- Bi2CuTiCs [I-4m2]: DFT (PBE) E_f -0.2 eV atom⁻¹
- TiNa5N3 [P-62m]: r2SCAN meta-GGA E_f -0.1 eV atom⁻¹
- WAuAgSe4 [I222]: r²SCAN+rVV10 net spin moment 0.0 μB per atom
- SnTiO4 [P2/c]: r2SCAN meta-GGA ε∞ 5.28, lowest zone-center optical phonon frequency 143 cm⁻¹, highest Γ-point phonon frequency including LO–TO splitting 791 cm⁻¹
- Zr2PbGeO8 [I-42m]: r2SCAN meta-GGA average volume per atom 11 A^3/atom
- filled skutterudite Os4BaAs12: a learned potential, at 300 K with vibrations, on a structure that the potential relaxed and DFT didn't mean atomic volume at T = 300 K from a machine-learned force field with lattice vibrations 18.64 A^3/atom
- Ba4N2BrF [R-3m]: the Wannier-Mott model (on r²SCAN's masses and permittivity) a_exc (Wannier-Mott) 4.8 Å, excitonic binding energy EB from the Mott–Wannier model 0.300 eV
- Nb2BS2 [R-3m]: r²SCAN+D3 theoretical density 5.44 g/cm^3, DOS at EF 0.552 per eV per atom
- Y2Tl3O2 [I4/mmm]: r²SCAN+rVV10 transport spin polarisation Pt (negative for minority spin) 0.0 %, root mean square Fermi velocity 9.58 10⁵ m/s, ħω_p (minimum over directions) 0.70 eV, ρ × λ 17.8 10⁻¹⁶ Ω m², ρλ along the best axis 12.0 10⁻¹⁶ Ω m², resistivity times electron mean free path along the axis where the product is largest 908.3 10⁻¹⁶ Ω m²
- Na6HSe2F [Fm-3m]: G0W0 from r²SCAN calculated minimum direct gap minus fundamental gap from G0W0, excluding exciton binding 0.23 eV
- PtPdMgLu [F-43m]: r2SCAN meta-GGA hyperbolic window width ΔE 0.00 eV, CIELAB chroma 20, L* value 87, a* (CIE 1976 L*a*b*) -5, color coordinate b* 19, minimum plasma energy over polarizations 6.46 eV
- W2K2O7 [P21/c]: DD-r²SCANH with spin-orbit coupling smallest vertical gap relative to the band gap Eg, both from DD-r2SCANH 0.62 eV